Simulation summary

Ta2ReMoP4 [Pmm2]; r²SCAN; density: 10.67 g/cm³; mean distance to the nearest neighbour: 2.466 Å; lattice constant a: 3.271 Å; lattice constant b: 6.458 Å; lattice constant c: 5.656 Å; mean distance from the Re site to its 6 nearest neighbours: 2.451 Å